{"compound": "SrUO4", "space_group": "R-3m", "system": "electrons", "method": "r2SCAN with spin–orbit coupling", "remark": "The electrons are so heavy that they may hop rather than move in bands, which the calculation assumes", "largest ratio of power factor to scattering time at 300 K [×10¹⁰ W/(m K² s)]": 18, "largest ratio of power factor to scattering time at 600 K [×10¹⁰ W/(m K² s)]": 18, "largest ratio of power factor to scattering time at 900 K [×10¹⁰ W/(m K² s)]": 15}
{"compound": "CdMgS2", "space_group": "R3m, no. 160", "method": "r²SCAN", "centre wavenumber of the strongest Raman band [cm^-1]": 63, "percent area of the most intense Raman band": 77, "scattering efficiency of the strongest Raman line [×10⁻⁹ per cm per sr]": 260, "Raman scattering efficiency dS/dΩ summed over all modes [×10⁻⁹ per cm per sr]": 330, "average high-frequency dielectric constant ε∞": 4.53}
{"compound": "AlMnO5P", "space_group": "P21/c, no. 14", "method": "r2SCAN+U", "RMS atomic displacement (Mn, a axis, 298 K) [Å]": 0.101, "square root of the b-axis mean-square displacement of Mn at 298 K [Å]": 0.080, "298 K rms displacement ⟨u_c²⟩^(1/2) of manganese atoms [Å]": 0.093, "RMS atomic displacement (Al, a axis, 298 K) [Å]": 0.076, "square root of the b-axis mean-square displacement of Al at 298 K [Å]": 0.073, "298 K rms displacement ⟨u_c²⟩^(1/2) of aluminum atoms [Å]": 0.076}
{"compound": "CeK3Se6Y2", "space_group": "C2/m, no. 12", "method": "r2SCAN+rVV10", "square root of the per-axis mean-square displacement (MSD) of K at 0 K [Å]": 0.061, "square root of the per-axis mean-square displacement (MSD) of Ce at 0 K [Å]": 0.037, "square root of the per-axis mean-square displacement (MSD) of Y at 0 K [Å]": 0.041, "square root of the per-axis mean-square displacement (MSD) of Se at 0 K [Å]": 0.044}